DFT results

## Cu (111), bare, reaction Hf(NMe2)4 → Hf(NMe2)3* + NMe2* (Hf(NMe2)4 = tetrakis(dimethylamido)hafnium) at a full inhibitor layer of (dimethylamino)dimethyl(octyl)silane (bound by SiMe2(nOct)(NMe2) → SiC12H28N* + ½ H2; 1.3 per nm²), 1.48 nm² of surface per supercell
rev-vdW-DF2//r²SCAN+rVV10 results
remark: not checked against measurements; an unconfirmed saddle; the inhibitors move aside, over an unknown barrier
transition-state energy (relative to the separated reactants): 0.70 eV
activation barrier (from the adsorbed state): 1.38 eV

## Mo (110), bare, reaction [O]* + Mo(NMe2)4 → NMe2* + [O]Mo(NMe2)3 (Mo(NMe2)4 = tetrakis(dimethylamido)molybdenum) at a full inhibitor layer of acetic acid (bound by AcOH → C2H3O* + O* + ½ H2; 3.9 per nm²), 1.54 nm² of surface per supercell
optB88-vdW//r²SCAN+rVV10 results
remark: not checked against measurements; from a constrained structure, not a true saddle; the true top may be higher
transition-state energy (relative to the separated reactants): 0.21 eV

## amorphous SiBCN (hydrogen content 8 at.%, cell composition Si28B24N54C8H10), reaction B-N + H2 → B-H + H-N of one molecule with one B-N bond, at one 1.4 Å bond picked as typical, with the attacked B bonded to 2 N and 1 C, and the leaving N to 1 H, 1 B and 1 Si at angles of 120° and 123° to the bond
r²SCAN on r²SCAN+rVV10 geometries results
remark: barely checked against measurements; the glass is a bond-switching model; this glass's gap and easiest reactions may be those of defects; probably about 0.2 eV too low, to judge by coupled cluster on molecules; the attacked bond doesn't fully break
transition-state energy (relative to the free gas and the empty glass): 2.04 eV
activation barrier (from the molecule's lowest state beside the bond): 2.08 eV

## TiN(111) + 1 ML O (next-layer N sites) + 1/3 ML H (on O), reaction O-H* + HfCl4 → O-HfCl3* + HCl at a full inhibitor layer of trimethoxy(propyl)silane (bound by Si(nPr)(OMe)3 + H* → SiC5H13O2* + CH4O; 1.8 per nm²), 1.62 nm² of surface per supercell
rev-vdW-DF2//r²SCAN+rVV10 results
remark: not checked against measurements; an unconfirmed saddle
transition-state energy (relative to the separated reactants): 0.37 eV
activation barrier (from the adsorbed state): 0.86 eV
shift of the transition-state energy by the inhibitor (inhibited less uninhibited surface, each at its best site): 1.25 eV

## non-crystalline HfO2 with 6.7 surface OH groups per square nanometer, reaction O-H* + Hf(MeCp)2Me2 → O-Hf(MeCp)2Me* + CH4 (Hf(MeCp)2Me2 = dimethylbis(methylcyclopentadienyl)hafnium) at a full inhibitor layer of acetic acid (bound by AcOH + OH* → C2H3O2* + H2O; 6.7 per nm²), less one molecule per cell,, 1.19 nm² of surface per supercell
rev-vdW-DF2//r²SCAN+rVV10 results
remark: not checked against measurements; a surface atom is drawn up, over an unknown barrier; an unconfirmed saddle; one patch of a glass that a learned potential made
transition-state energy (relative to the separated reactants): 0.73 eV
activation barrier (from the adsorbed state): 1.43 eV
shift of the transition-state energy by the inhibitor (inhibited less uninhibited surface, each at its best site): 1.02 eV

## bare W(110), reaction Hf(MeCp)2Me2 → HfC13H15* + H* + H* + CH3* (in which further bonds part too; Hf(MeCp)2Me2 = dimethylbis(methylcyclopentadienyl)hafnium), 1.13 nm² cell
r²SCAN+rVV10 results
remark: this method missed its lab check on barriers; a higher saddle may lie on the way; crowded by its periodic images; other bonds change too
transition-state energy (relative to the separated reactants): -2.59 eV

## hydroxylated monoclinic ZrO2(-111) with 4.5 bridging OH nm⁻², reaction O-H* + Zr(NMe2)4 → O-Zr(NMe2)3* + HNMe2 (Zr(NMe2)4 = tetrakis(dimethylamido)zirconium) at a full inhibitor layer of bis(dimethylamino)dimethylsilane (bound by SiMe2(NMe2)2 + H* → SiC4H12N* + C2H7N; 2.3 per nm²), less one molecule per cell,, 1.33 nm² of surface per supercell
optB88-vdW//r²SCAN+rVV10 results
remark: not checked against measurements
transition-state energy (relative to the separated reactants): -1.55 eV
activation barrier (from the adsorbed state): 0.51 eV
shift of the transition-state energy by the inhibitor (inhibited less uninhibited surface, each at its best site): 0.79 eV
reaction energy (from the separated reactants to the adsorbed products): -2.17 eV
reaction energy (from the separated reactants to the separated products): -2.46 eV

## Si42C10O64 model of amorphous silicon oxycarbide containing 9 at.% carbon and no hydrogen, reaction Si-C + HF → Si-F + H-C of one molecule with one Si-C bond, 3 typical bonds, averaged
rev-vdW-DF2 on r²SCAN+rVV10 geometries results
remark: barely checked against measurements; the glass is a bond-switching model; probably about 0.2 eV too low, to judge by coupled cluster on molecules
transition-state energy (relative to the free gas and the empty glass): 2.07 eV
activation barrier (from the molecule's lowest state beside the bond): 2.18 eV

## bare NiSi(010), in the setting Pnma, whose b is the shortest axis, reaction RuO4 → RuO3* + O*, 1.13 nm² cell
optB88-vdW//r²SCAN+rVV10 results
remark: r2SCAN+rVV10 missed its lab check on barriers; a higher saddle may lie on the way; a structure isn't fully relaxed; other bonds change too; the slab has a lower form
transition-state energy (relative to the separated reactants): -6.97 eV
largest barrier from a minimum on the path itself: 0.02 eV

## non-crystalline SiO2 with 4.1 surface OH groups per square nanometer, reaction [C2H3O2]* + Mo(CO)6 → [C2H3O2]Mo(CO)5* + CO at a full inhibitor layer of acetic acid (bound by AcOH + OH* → C2H3O2* + H2O; 3.4 per nm²), 1.45 nm² of surface per supercell
ωB97M-V//r²SCAN+rVV10 results
remark: not checked against measurements; from a constrained structure, not a true saddle; one patch of a glass that a learned potential made; the slab has a lower form
transition-state energy (relative to the separated reactants): 0.68 eV
activation barrier (from the adsorbed state): 1.43 eV

## borophosphosilicate glass with three B and two P to 14 Si (modelled as Si28B6P4O75), reaction Si-O + H2 → Si-H + H-O of one molecule with one Si-O bond, at one 1.62 Å bond picked as typical, with the attacked Si bonded to 4 O, and the leaving O to 2 Si at an angle of 136° to the bond
r²SCAN on r²SCAN+rVV10 geometries results
remark: barely checked against measurements; the glass is a bond-switching model; probably about 0.2 eV too low, to judge by coupled cluster on molecules
transition-state energy (relative to the free gas and the empty glass): 2.64 eV
activation barrier (from the molecule's lowest state beside the bond): 2.36 eV

## Ru (0001), bare, reaction [C5H7O2]* + Ru(PhEt)(Et-chd) → [C5H7O2]Ru(PhEt)* + Et-chd (Ru(PhEt)(Et-chd) = (1-ethyl-1,4-cyclohexadiene)(ethylbenzene)ruthenium) at a full inhibitor layer of acetylacetone (enol) (bound by Hacac → C5H7O2* + ½ H2; 2.5 per nm²), 1.57 nm² of surface per supercell
optB88-vdW//r²SCAN+rVV10 results
remark: not checked against measurements; from a constrained structure, not a true saddle; the constraint may raise the top; the true top may be higher
transition-state energy (relative to the separated reactants): 1.41 eV
activation barrier (from the adsorbed state): 2.65 eV

## OSG (SiCOH) with two methyl groups per three Si atoms (modeled as Si27C18O45H54), reaction Si-O + CH3OH → Si-OCH3 + H-O of one molecule with one Si-O bond, single site chosen for a low-energy TS and product: bond length 1.63 Å, Si under attack bound to 4 O, departing O bound to 2 Si with a bond angle of 126°
rev-vdW-DF2 on r²SCAN+rVV10 geometries results
remark: barely checked against measurements; the glass is a bond-switching model; probably about 0.2 eV too low, to judge by coupled cluster on molecules
transition-state energy (relative to the free gas and the empty glass): 0.70 eV
activation barrier (from the molecule's lowest state beside the bond): 1.18 eV

## amorphous Al2O3 with 7.2 OH per nm², reaction O-H* + MoO2Br2 → O-MoO2Br* + HBr, 1.11 nm² cell
rev-vdW-DF2//r²SCAN+rVV10 results
remark: r2SCAN+rVV10 missed its lab check on barriers; one patch of a glass that a learned potential made; other bonds change too; the slab has a lower form
transition-state energy (relative to the separated reactants): -0.76 eV

## hydrogenated amorphous silicon carbide (SiC:H) with 42% H (modelled as Si40C44H60), reaction Si-C + H2O → Si-OH + H-C of one molecule with one Si-C bond, at one 1.86 Å bond picked as typical, with the attacked Si bonded to 1 H and 3 C, and the leaving C to 4 Si at angles of 95°, 104° and 109° to the bond
r²SCAN on r²SCAN+rVV10 geometries results
remark: barely checked against measurements; the glass is a bond-switching model; probably about 0.2 eV too low, to judge by coupled cluster on molecules
transition-state energy (relative to the free gas and the empty glass): 2.57 eV
activation barrier (from the molecule's lowest state beside the bond): 2.64 eV

## a-SiO2 with OH:Si = 1:6 (Si36O75H6 cell), reaction Si-O + H2O → Si-OH + H-O of one molecule with one Si-O bond, one scissile bond of 1.63 Å selected for a low-lying transition state, with 4 O around the target Si and 2 Si around the leaving O, whose other bond is at 138° to it
r²SCAN+rVV10 results
remark: barely checked against measurements; the glass is a bond-switching model; probably about 0.2 eV too low, to judge by coupled cluster on molecules
transition-state energy (relative to the free gas and the empty glass): 0.31 eV
activation barrier (from the molecule's lowest state beside the bond): 0.74 eV

## amorphous Si3N4, surface groups: 4.3 NH2/nm² + 4.3 NH/nm², reaction N-H* + Ru(EtCp)(dmpd) → N-Ru(EtCp)* + Hdmpd (Ru(EtCp)(dmpd) = (2,4-dimethylpentadienyl)(ethylcyclopentadienyl)ruthenium) at a full inhibitor layer of acetic acid (bound by AcOH + NH2* → C2H3O2* + NH3; 4.3 per nm²), less one molecule per cell,, 1.16 nm² of surface per supercell
ωB97M-V//r²SCAN+rVV10 results
remark: not checked against measurements; from a constrained structure, not a true saddle; its edge-sharing tetrahedra may be unusually reactive; one patch of a glass that a learned potential made; the slab has a lower form
transition-state energy (relative to the separated reactants): 1.98 eV
activation barrier (from the adsorbed state): 3.14 eV
shift of the transition-state energy by the inhibitor (inhibited less uninhibited surface, each at its best site): 1.49 eV

## non-crystalline InGaZnO4 with 6.9 surface OH groups per square nanometer, reaction O-H* + HfCl4 → O-HfCl3* + HCl at a full inhibitor layer of aniline (bound by aniline + OH* → C6H6N* + H2O; 4.3 per nm²), less one molecule per cell,, 1.16 nm² of surface per supercell
optB88-vdW//r²SCAN+rVV10 results
remark: not checked against measurements; from a constrained structure, not a true saddle; one patch of a glass that a learned potential made; the slab has a lower form
transition-state energy (relative to the separated reactants): -0.39 eV
activation barrier (from the adsorbed state): 0.93 eV
shift of the transition-state energy by the inhibitor (inhibited less uninhibited surface, each at its best site): 1.27 eV

## amorphous TiO2 with 4.1 OH per nm², reaction Ru(tmm)(CO)3 → Ru(tmm)(CO)2* + CO (Ru(tmm)(CO)3 = tricarbonyl(trimethylenemethane)ruthenium) at a full inhibitor layer of aniline (bound by aniline + OH* → C6H6N* + H2O; 2.7 per nm²), less one molecule per cell,, 1.46 nm² cell
r²SCAN+rVV10 results
remark: not checked against measurements; an unconfirmed saddle; one patch of a glass that a learned potential made
transition-state energy (relative to the separated reactants): 0.87 eV
activation barrier (from the adsorbed state): 1.65 eV
shift of the transition-state energy by the inhibitor (inhibited less uninhibited surface, each at its best site): -0.11 eV

## clean Si(001)-2×1 with rebonded SB steps, reaction AsH2C(CH3)3(g) → AsHC(CH3)3* + H* (dissociative adsorption) at the two atoms of the upper terrace's last dimer (bare Si and bare Si), 4.73 nm² cell
r²SCAN+rVV10 results
remark: this method missed its lab check on barriers; a bare dimer is flat rather than buckled in some state; the steps were kept buckled, though a level form with spins is lower in some methods
transition-state energy (relative to the separated reactants): -0.79 eV

## amorphous-phase AlN, reaction Al-N + H2 → Al-H + H-N of one molecule with one Al-N bond, one typical reaction site, bond length 1.97 Å, first shell of the attacked Al: 4 N, of the leaving N: 4 Al at 89°, 107° and 112° to the bond
r²SCAN+rVV10 results
remark: barely checked against measurements; a learned potential made the glass; other bonds change too; probably about 0.2 eV too low, to judge by coupled cluster on molecules; the search is unsure in glasses with a metal; leaves out any barrier to the bond's final parting
transition-state energy (relative to the free gas and the empty glass): 2.47 eV
activation barrier (from the molecule's lowest state beside the bond): 1.19 eV

## amorphous Ta2O5 with 4.7 OH per nm², reaction [C2H3O2]* + MoO2Cl2 → Cl* + [C2H3O2]MoO2Cl* at a full inhibitor layer of acetic acid (bound by AcOH + OH* → C2H3O2* + H2O; 3.9 per nm²), 1.27 nm² cell
rev-vdW-DF2//r²SCAN+rVV10 results
remark: not checked against measurements; a lower path may exist; one patch of a glass that a learned potential made; the reference layer relaxed to a lower form; the slab has a lower form; the top may be a constrained point on the way into the layer
transition-state energy (relative to the separated reactants): -0.41 eV

## amorphous Si2N2O with 1.7 NH2, 3.4 OH and 3.4 NH per nm², reaction N-H* + MoCl5 → N-MoCl4* + HCl at a full inhibitor layer of (dimethylamino)trimethylsilane (bound by SiMe3(NMe2) + H* → SiC3H9* + C2H7N; 2.5 per nm²), less one molecule per cell,, 1.18 nm² cell
rev-vdW-DF2//r²SCAN+rVV10 results
remark: not checked against measurements; its edge-sharing tetrahedra may be unusually reactive; one patch of a glass that a learned potential made; the slab has a lower form
transition-state energy (relative to the separated reactants): 0.40 eV
activation barrier (from the adsorbed state): 1.01 eV
shift of the transition-state energy by the inhibitor (inhibited less uninhibited surface, each at its best site): 0.77 eV
reaction energy (from the separated reactants to the adsorbed products): -0.03 eV
reaction energy (from the separated reactants to the separated products): 0.16 eV

## OSG (SiCOH) with a Si-CH2-Si to Si-O-Si ratio of 1:3 (Si32C16O48H32 cell), reaction Si-C + HCl → Si-Cl + H-C of one molecule with one Si-C bond, one bond chosen for a low TS, 1.87 Å long, coordination 2 O + 2 C at the attacked Si and 2 H + 2 Si at the leaving C, angles to the bond at that C 108°, 108°, 120°
rev-vdW-DF2 on r²SCAN+rVV10 geometries results
remark: barely checked against measurements; the glass is a bond-switching model; probably about 0.2 eV too low, to judge by coupled cluster on molecules
transition-state energy (relative to the free gas and the empty glass): 1.06 eV
activation barrier (from the molecule's lowest state beside the bond): 1.32 eV